1. AlN, Ca–Ga defect pair (Ca_Al–Ga_Al), defect charge 0, electron spin 1/2, point symmetry ~C1: PBEsol on HSE06 geometries total spin-up minus spin-down population of the Al atoms 0.01 electrons, total spin-up minus spin-down population of the Ca atoms 0.05 electrons, total spin-up minus spin-down population of the Ga atoms 0.00 electrons, total spin-up minus spin-down population of the N atoms 0.94 electrons
2. theta-Al₂O₃, Hf–H defect pair (Hf_Al–Hᵢ), net charge +1, electron spin 1/2, host Al site with 6 bonds to O averaging 1.93 Å, symmetry close to Cs: r²SCAN on HSE06 geometries (remark: this charge is never the stable one) total spin-up minus spin-down population of the Al atoms 0.09 electrons, total spin-up minus spin-down population of the H atoms 0.34 electrons, total spin-up minus spin-down population of the Hf atoms 0.18 electrons, total spin-up minus spin-down population of the O atoms 0.38 electrons